Computed values

Q: What does ωB97M-V//ωB97X-D3(BJ) give for gaseous Ni(CO)2 (name: dicarbonylnickel)?
A: The C 2p component of the MO hosting the attached electron after geometry relaxation of the anion is 65 %, the O 2p component of the MO hosting the attached electron after geometry relaxation of the anion is 22 %, the weight of the relaxed anion's excess-electron orbital outside the span of the occupied free-atom shells is 13 % and the root-mean-square radius of the excess electron's orbital at the optimized anion geometry is 2.4 Å.

Task: estimate the ωB97M-V//ωB97X-D3(BJ) result for gaseous CHI (name: iodomethylene).
Answer: C 2p component of the MO hosting the attached electron after geometry relaxation of the anion 86 %, I 5p component of the MO hosting the attached electron after geometry relaxation of the anion 13 % and root-mean-square radius of the excess electron's orbital at the optimized anion geometry 1.6 Å

Task: estimate the ωB97M-V//ωB97X-D3(BJ) result for gaseous RuCpH(CO)2 (name: dicarbonyl(cyclopentadienyl)hydridoruthenium) (remark: the ion is at best metastable).
Answer: C 2p component of the MO hosting the attached electron after geometry relaxation of the anion 39 %, Ru 4d component of the MO hosting the attached electron after geometry relaxation of the anion 31 %, C 2s component of the MO hosting the attached electron after geometry relaxation of the anion 12 %, O 2p component of the MO hosting the attached electron after geometry relaxation of the anion 11 %, weight of the relaxed anion's excess-electron orbital outside the span of the occupied free-atom shells 8 % and root-mean-square radius of the excess electron's orbital at the optimized anion geometry 2.2 Å

Q: What does ωB97M-V//ωB97X-D3(BJ) give for gaseous B(allyl)Me2 (name: (allyl)dimethylborane) (remark: the ion is at best metastable)?
A: The C 2p component of the MO hosting the attached electron after geometry relaxation of the anion is 81 %, the H 1s component of the MO hosting the attached electron after geometry relaxation of the anion is 8 %, the B 2p component of the MO hosting the attached electron after geometry relaxation of the anion is 4 % and the root-mean-square radius of the excess electron's orbital at the optimized anion geometry is 1.8 Å.

Task: estimate the ωB97M-V//ωB97X-D3(BJ) result for gaseous MoMe(CO)3 (name: tricarbonyl(methyl)molybdenum).
Answer: C 2p component of the MO hosting the attached electron after geometry relaxation of the anion 37 %, Mo 4d component of the MO hosting the attached electron after geometry relaxation of the anion 28 %, O 2p component of the MO hosting the attached electron after geometry relaxation of the anion 22 %, Mo 5s component of the MO hosting the attached electron after geometry relaxation of the anion 8 % and root-mean-square radius of the excess electron's orbital at the optimized anion geometry 2.2 Å

Task: estimate the ωB97M-V//ωB97X-D3(BJ) result for gaseous ZrF4(CO) (name: carbonyltetrafluorozirconium).
Answer: C 2p component of the MO hosting the attached electron after geometry relaxation of the anion 46 %, O 2p component of the MO hosting the attached electron after geometry relaxation of the anion 22 %, Zr 4d component of the MO hosting the attached electron after geometry relaxation of the anion 22 %, F 2p component of the MO hosting the attached electron after geometry relaxation of the anion 5 %, weight of the relaxed anion's excess-electron orbital outside the span of the occupied free-atom shells 6 % and root-mean-square radius of the excess electron's orbital at the optimized anion geometry 1.7 Å

Task: estimate the ωB97M-V//ωB97X-D3(BJ) result for gaseous W(CO)4(N2) (name: tetracarbonyl(dinitrogen)tungsten).
Answer: C 2p component of the MO hosting the attached electron after geometry relaxation of the anion 34 %, W 5d component of the MO hosting the attached electron after geometry relaxation of the anion 21 %, O 2p component of the MO hosting the attached electron after geometry relaxation of the anion 13 %, N 2p component of the MO hosting the attached electron after geometry relaxation of the anion 13 %, W 6s component of the MO hosting the attached electron after geometry relaxation of the anion 5 % and weight of the relaxed anion's excess-electron orbital outside the span of the occupied free-atom shells 9 %

Q: What does ωB97M-V//ωB97X-D3(BJ) give for gaseous SiH3(Me-amd) (name: (N,N'-dimethylacetamidinato)silane) (remark: the ion is at best metastable)?
A: The C 2p component of the MO hosting the attached electron after geometry relaxation of the anion is 42 %, the N 2p component of the MO hosting the attached electron after geometry relaxation of the anion is 26 %, the H 1s component of the MO hosting the attached electron after geometry relaxation of the anion is 14 %, the C 2s component of the MO hosting the attached electron after geometry relaxation of the anion is 6 %, the weight of the relaxed anion's excess-electron orbital outside the span of the occupied free-atom shells is 11 % and the root-mean-square radius of the excess electron's orbital at the optimized anion geometry is 2.1 Å.

Task: estimate the ωB97M-V//ωB97X-D3(BJ) result for gaseous Mo(C4H6)(CO)3 (name: (butadiene)tricarbonylmolybdenum).
Answer: C 2p component of the MO hosting the attached electron after geometry relaxation of the anion 53 %, Mo 4d component of the MO hosting the attached electron after geometry relaxation of the anion 24 %, O 2p component of the MO hosting the attached electron after geometry relaxation of the anion 12 %, weight of the relaxed anion's excess-electron orbital outside the span of the occupied free-atom shells 5 % and root-mean-square radius of the excess electron's orbital at the optimized anion geometry 2.2 Å

Task: estimate the ωB97M-V//ωB97X-D3(BJ) result for gaseous BBr3(NCMe) (name: (acetonitrile)tribromoboron).
Answer: C 2p component of the MO hosting the attached electron after geometry relaxation of the anion 41 %, N 2p component of the MO hosting the attached electron after geometry relaxation of the anion 30 %, C 2s component of the MO hosting the attached electron after geometry relaxation of the anion 11 %, H 1s component of the MO hosting the attached electron after geometry relaxation of the anion 5 %, Br 4p component of the MO hosting the attached electron after geometry relaxation of the anion 4 % and weight of the relaxed anion's excess-electron orbital outside the span of the occupied free-atom shells 7 %

Task: estimate the ωB97M-V//ωB97X-D3(BJ) result for gaseous Ru(CO)3(NCMe) (name: (acetonitrile)tricarbonylruthenium).
Answer: C 2p component of the MO hosting the attached electron after geometry relaxation of the anion 36 %, Ru 4d component of the MO hosting the attached electron after geometry relaxation of the anion 26 %, O 2p component of the MO hosting the attached electron after geometry relaxation of the anion 12 %, C 2s component of the MO hosting the attached electron after geometry relaxation of the anion 8 %, weight of the relaxed anion's excess-electron orbital outside the span of the occupied free-atom shells 12 % and root-mean-square radius of the excess electron's orbital at the optimized anion geometry 2.3 Å

Q: What does ωB97M-V//ωB97X-D3(BJ) give for gaseous Ni(vtms)(CO)2 (name: dicarbonyl(vinyltrimethylsilane)nickel)?
A: The C 2p component of the MO hosting the attached electron after geometry relaxation of the anion is 61 %, the O 2p component of the MO hosting the attached electron after geometry relaxation of the anion is 17 %, the Ni 3d component of the MO hosting the attached electron after geometry relaxation of the anion is 5 %, the weight of the relaxed anion's excess-electron orbital outside the span of the occupied free-atom shells is 12 % and the root-mean-square radius of the excess electron's orbital at the optimized anion geometry is 2.3 Å.

Q: What does ωB97M-V//ωB97X-D3(BJ) give for gaseous AlCl2(hfac) (name: dichloro(hexafluoroacetylacetonato)aluminium)?
A: The C 2p component of the MO hosting the attached electron after geometry relaxation of the anion is 65 %, the O 2p component of the MO hosting the attached electron after geometry relaxation of the anion is 25 %, the F 2p component of the MO hosting the attached electron after geometry relaxation of the anion is 5 %, the weight of the relaxed anion's excess-electron orbital outside the span of the occupied free-atom shells is 4 % and the root-mean-square radius of the excess electron's orbital at the optimized anion geometry is 1.9 Å.

Q: What does ωB97M-V//ωB97X-D3(BJ) give for gaseous Hf(OMe)4(NCMe) (name: (acetonitrile)tetramethoxohafnium)?
A: The C 2p component of the MO hosting the attached electron after geometry relaxation of the anion is 35 %, the N 2p component of the MO hosting the attached electron after geometry relaxation of the anion is 33 %, the C 2s component of the MO hosting the attached electron after geometry relaxation of the anion is 12 %, the Hf 5d component of the MO hosting the attached electron after geometry relaxation of the anion is 5 %, the H 1s component of the MO hosting the attached electron after geometry relaxation of the anion is 5 % and the weight of the relaxed anion's excess-electron orbital outside the span of the occupied free-atom shells is 8 %.

Q: What does ωB97M-V//ωB97X-D3(BJ) give for gaseous AlCl3(C2H4) (name: trichloro(ethylene)aluminium)?
A: The C 2p component of the MO hosting the attached electron after geometry relaxation of the anion is 84 % and the root-mean-square radius of the excess electron's orbital at the optimized anion geometry is 1.7 Å.

Task: estimate the ωB97M-V//ωB97X-D3(BJ) result for gaseous B(vinyl)Cl2 (name: dichloro(vinyl)borane).
Answer: C 2p component of the MO hosting the attached electron after geometry relaxation of the anion 54 %, B 2p component of the MO hosting the attached electron after geometry relaxation of the anion 26 %, Cl 3p component of the MO hosting the attached electron after geometry relaxation of the anion 9 %, weight of the relaxed anion's excess-electron orbital outside the span of the occupied free-atom shells 10 % and root-mean-square radius of the excess electron's orbital at the optimized anion geometry 2.0 Å

Q: What does ωB97M-V//ωB97X-D3(BJ) give for gaseous TaF5(NCMe) (name: (acetonitrile)pentafluorotantalum)?
A: The C 2p component of the MO hosting the attached electron after geometry relaxation of the anion is 36 %, the N 2p component of the MO hosting the attached electron after geometry relaxation of the anion is 28 %, the Ta 5d component of the MO hosting the attached electron after geometry relaxation of the anion is 11 %, the C 2s component of the MO hosting the attached electron after geometry relaxation of the anion is 10 %, the F 2p component of the MO hosting the attached electron after geometry relaxation of the anion is 5 % and the H 1s component of the MO hosting the attached electron after geometry relaxation of the anion is 4 %.

Q: What does ωB97M-V//ωB97X-D3(BJ) give for gaseous W(CO)4 (name: tetracarbonyltungsten)?
A: The C 2p component of the MO hosting the attached electron after geometry relaxation of the anion is 35 %, the W 6s component of the MO hosting the attached electron after geometry relaxation of the anion is 18 %, the W 5d component of the MO hosting the attached electron after geometry relaxation of the anion is 18 %, the O 2p component of the MO hosting the attached electron after geometry relaxation of the anion is 13 %, the C 2s component of the MO hosting the attached electron after geometry relaxation of the anion is 5 % and the weight of the relaxed anion's excess-electron orbital outside the span of the occupied free-atom shells is 11 %.

Q: What does ωB97M-V//ωB97X-D3(BJ) give for gaseous PtMe2(cod) (name: (1,5-cyclooctadiene)dimethylplatinum) (remark: more diffuse functions might bind the anion more; the ion is at best metastable)?
A: The C 2p component of the MO hosting the attached electron after geometry relaxation of the anion is 60 %, the Pt 5d component of the MO hosting the attached electron after geometry relaxation of the anion is 16 %, the H 1s component of the MO hosting the attached electron after geometry relaxation of the anion is 9 %, the weight of the relaxed anion's excess-electron orbital outside the span of the occupied free-atom shells is 12 % and the root-mean-square radius of the excess electron's orbital at the optimized anion geometry is 2.4 Å.

Q: What does ωB97M-V//ωB97X-D3(BJ) give for gaseous C2F2 (name: difluoroacetylene)?
A: The C 2p component of the MO hosting the attached electron after geometry relaxation of the anion is 56 %, the C 2s component of the MO hosting the attached electron after geometry relaxation of the anion is 21 %, the F 2p component of the MO hosting the attached electron after geometry relaxation of the anion is 11 %, the weight of the relaxed anion's excess-electron orbital outside the span of the occupied free-atom shells is 12 % and the root-mean-square radius of the excess electron's orbital at the optimized anion geometry is 1.6 Å.

Task: estimate the ωB97M-V//ωB97X-D3(BJ) result for gaseous CFBr (name: bromofluoromethylene).
Answer: C 2p component of the MO hosting the attached electron after geometry relaxation of the anion 80 %, F 2p component of the MO hosting the attached electron after geometry relaxation of the anion 10 %, Br 4p component of the MO hosting the attached electron after geometry relaxation of the anion 7 % and root-mean-square radius of the excess electron's orbital at the optimized anion geometry 1.4 Å

Q: What does ωB97M-V//ωB97X-D3(BJ) give for gaseous CF2=CFCH=CH2 (name: 1,1,2-trifluoro-1,3-butadiene)?
A: The C 2p component of the MO hosting the attached electron after geometry relaxation of the anion is 76 %, the F 2p component of the MO hosting the attached electron after geometry relaxation of the anion is 9 %, the C 2s component of the MO hosting the attached electron after geometry relaxation of the anion is 8 %, the weight of the relaxed anion's excess-electron orbital outside the span of the occupied free-atom shells is 7 % and the root-mean-square radius of the excess electron's orbital at the optimized anion geometry is 2.2 Å.

Q: What does ωB97M-V//ωB97X-D3(BJ) give for gaseous Ir(EtCp)(CO)2 (name: dicarbonyl(ethylcyclopentadienyl)iridium)?
A: The C 2p component of the MO hosting the attached electron after geometry relaxation of the anion is 44 %, the Ir 5d component of the MO hosting the attached electron after geometry relaxation of the anion is 25 %, the O 2p component of the MO hosting the attached electron after geometry relaxation of the anion is 12 %, the C 2s component of the MO hosting the attached electron after geometry relaxation of the anion is 11 %, the weight of the relaxed anion's excess-electron orbital outside the span of the occupied free-atom shells is 8 % and the root-mean-square radius of the excess electron's orbital at the optimized anion geometry is 2.3 Å.

Task: estimate the ωB97M-V//ωB97X-D3(BJ) result for gaseous BCl2(Me-amd) (name: dichloro(N,N'-dimethylacetamidinato)borane).
Answer: C 2p component of the MO hosting the attached electron after geometry relaxation of the anion 47 %, N 2p component of the MO hosting the attached electron after geometry relaxation of the anion 25 %, H 1s component of the MO hosting the attached electron after geometry relaxation of the anion 9 %, C 2s component of the MO hosting the attached electron after geometry relaxation of the anion 6 %, weight of the relaxed anion's excess-electron orbital outside the span of the occupied free-atom shells 7 % and root-mean-square radius of the excess electron's orbital at the optimized anion geometry 1.9 Å

Task: estimate the ωB97M-V//ωB97X-D3(BJ) result for gaseous YCl3(CO) (name: carbonyltrichloroyttrium).
Answer: C 2p component of the MO hosting the attached electron after geometry relaxation of the anion 48 %, O 2p component of the MO hosting the attached electron after geometry relaxation of the anion 22 %, Y 4d component of the MO hosting the attached electron after geometry relaxation of the anion 16 %, weight of the relaxed anion's excess-electron orbital outside the span of the occupied free-atom shells 10 % and root-mean-square radius of the excess electron's orbital at the optimized anion geometry 1.8 Å

Q: What does ωB97M-V//ωB97X-D3(BJ) give for gaseous n-C3F7OCF=CF2 (name: perfluoro(propyl vinyl ether))?
A: The C 2p component of the MO hosting the attached electron after geometry relaxation of the anion is 59 %, the C 2s component of the MO hosting the attached electron after geometry relaxation of the anion is 15 %, the F 2p component of the MO hosting the attached electron after geometry relaxation of the anion is 15 %, the weight of the relaxed anion's excess-electron orbital outside the span of the occupied free-atom shells is 9 % and the root-mean-square radius of the excess electron's orbital at the optimized anion geometry is 1.6 Å.

Task: estimate the ωB97M-V//ωB97X-D3(BJ) result for gaseous IrCp(CO)2 (name: dicarbonyl(cyclopentadienyl)iridium).
Answer: C 2p component of the MO hosting the attached electron after geometry relaxation of the anion 42 %, Ir 5d component of the MO hosting the attached electron after geometry relaxation of the anion 27 %, C 2s component of the MO hosting the attached electron after geometry relaxation of the anion 12 %, O 2p component of the MO hosting the attached electron after geometry relaxation of the anion 11 %, weight of the relaxed anion's excess-electron orbital outside the span of the occupied free-atom shells 8 % and root-mean-square radius of the excess electron's orbital at the optimized anion geometry 2.3 Å

Task: estimate the ωB97M-V//ωB97X-D3(BJ) result for gaseous HC3N (name: cyanoacetylene).
Answer: C 2p component of the MO hosting the attached electron after geometry relaxation of the anion 66 %, N 2p component of the MO hosting the attached electron after geometry relaxation of the anion 13 %, C 2s component of the MO hosting the attached electron after geometry relaxation of the anion 10 %, weight of the relaxed anion's excess-electron orbital outside the span of the occupied free-atom shells 9 % and root-mean-square radius of the excess electron's orbital at the optimized anion geometry 1.9 Å

Q: What does ωB97M-V//ωB97X-D3(BJ) give for gaseous GaH3(py) (name: trihydrido(pyridine)gallium)?
A: The C 2p component of the MO hosting the attached electron after geometry relaxation of the anion is 72 %, the N 2p component of the MO hosting the attached electron after geometry relaxation of the anion is 25 % and the root-mean-square radius of the excess electron's orbital at the optimized anion geometry is 2.0 Å.

Q: What does ωB97M-V//ωB97X-D3(BJ) give for gaseous Pt(MeCp)Me2 (name: dimethyl(methylcyclopentadienyl)platinum)?
A: The C 2p component of the MO hosting the attached electron after geometry relaxation of the anion is 46 %, the Pt 5d component of the MO hosting the attached electron after geometry relaxation of the anion is 45 %, the Pt 6s component of the MO hosting the attached electron after geometry relaxation of the anion is 5 % and the root-mean-square radius of the excess electron's orbital at the optimized anion geometry is 2.0 Å.

Q: What does ωB97M-V//ωB97X-D3(BJ) give for gaseous SiF3(acac) (name: (acetylacetonato)trifluorosilane)?
A: The C 2p component of the MO hosting the attached electron after geometry relaxation of the anion is 67 %, the O 2p component of the MO hosting the attached electron after geometry relaxation of the anion is 19 %, the H 1s component of the MO hosting the attached electron after geometry relaxation of the anion is 9 %, the weight of the relaxed anion's excess-electron orbital outside the span of the occupied free-atom shells is 4 % and the root-mean-square radius of the excess electron's orbital at the optimized anion geometry is 2.0 Å.

Q: What does ωB97M-V//ωB97X-D3(BJ) give for gaseous Ru(C6H6)(C4H6) (name: (benzene)(butadiene)ruthenium) (remark: the ion is at best metastable)?
A: The C 2p component of the MO hosting the attached electron after geometry relaxation of the anion is 74 %, the Ru 4d component of the MO hosting the attached electron after geometry relaxation of the anion is 14 %, the weight of the relaxed anion's excess-electron orbital outside the span of the occupied free-atom shells is 6 % and the root-mean-square radius of the excess electron's orbital at the optimized anion geometry is 2.3 Å.